Computed values

| Formula | Symmetry | System | Method | Remark | Result |
|---|---|---|---|---|---|
| hexagonal lanthana | P-3m1 | strontium-aluminum pair (Sr<sub>La</sub>–Al<sub>La</sub>), charge -1, C1 but nearly Cs symmetry, local vibrational mode: the highest of 4, mainly a stretch of O-Al | HSE06 at r2SCAN's lattice | its lab check passed, but had no case like this | harmonic wavenumber 677 cm-1 |
| monoclinic hafnia | P2<sub>1</sub>/c | tungsten-calcium pair (W<sub>Hf</sub>–Ca<sub>Hf</sub>), charge -2, spin 1, about C1 symmetry, nucleus: W with 7 O at 1.97 to 2.21 Å, part of the defect and with the most spin | PBEsol on HSE06 geometries | transition-metal guests' couplings missed their lab check; the orbital term is left out, and may be large; the isotropic part lacks core polarization | axial ¹⁸³W hyperfine coupling b (A∥ = a + 2b) 10.2 MHz |
| reaction Cu(dmap)* → Cu(CH3N(CH3)CH2C(CH3)O)* + H* on Al/Cu-terminated θ-CuAl2(101) | - | dmap: 1-dimethylamino-2-propoxide | RPBE//rev-vdW-DF2 | this method puts whole depositions too far uphill | reaction energy (each species adsorbed separately) 1.02 eV |
| cluster of 3 aluminum atoms on a silanized, (101)-oriented α-cristobalite SiO<sub>2</sub> substrate with 2.4 trimethylsilyloxy and 2.4 OH groups per square nanometre | - | unreacted on the surface | rev-vdW-DF2 | the same calculation in r2SCAN+rVV10 missed its lab check; may include a change of the surface itself; an atom lies within the surface; rests on an intact structure that is metastable against reacting with the surface; the flat form isn't level | energy of the heaped or upright form less the flat-lying form -0.28 eV |
| clean (111) surface of Pd | - | reaction H2 → H* + H* (dissociative adsorption), in-plane supercell area 1.05 nm² | RPBE//r2SCAN+rVV10 | not checked against measurements; its electronic state is in doubt | adsorption energy before reaction (negative if bound) 0.04 eV; reaction energy (from the separated reactants to the product) -0.75 eV; reaction energy (from the separated reactants to the product, at the best site found) -0.80 eV |
| amorphous gallium zinc oxide with an atomic Ga:Zn ratio of 1:1 | - | O atom (bonded to 2 Ga and 1 Zn at 1.83 to 1.98 Å), defect-free quenched configuration #7 | LAK on r2SCAN geometries | such values missed their lab check; a learned potential made the glass | quadrupole coupling C_Q of ¹⁷O 5.07 MHz |
| CH<sub>3</sub>CH(CH<sub>3</sub>)NCHCHNC(CH<sub>3</sub>)CH<sub>3</sub>* → CH<sub>3</sub>CH(CH<sub>3</sub>)NCHCHNC(CH<sub>2</sub>)CH<sub>3</sub>* + H* on the Ni/Si-terminated NiSi(010) surface (lattice parameters b < a < c) | - | - | harmonic transition-state theory on r2SCAN+rVV10//rev-vdW-DF2 | the same calculation in rev-vdW-DF2 missed its lab check on barriers | log10 of the forward rate constant in s⁻¹ (200 °C) 4.6; log10 of the forward rate constant in s⁻¹ (300 °C) 6.1; log10 of the forward rate constant in s⁻¹ (400 °C) 7.1; log10 of the backward rate constant in s⁻¹ (300 °C, per site at unit coverages) 2.2 |
| silicon-doped GaSb (F-43m) with a dopant concentration of 2.7×10²⁰ atoms/cm³ (1.56% of the antimony replaced) | - | neutral dopant repeated periodically, cell clamped at the dopant-free r2SCAN+rVV10 lattice, SO coupling ignored | LAK on r2SCAN geometries | not checked against measurements | number of free holes per dopant 1 |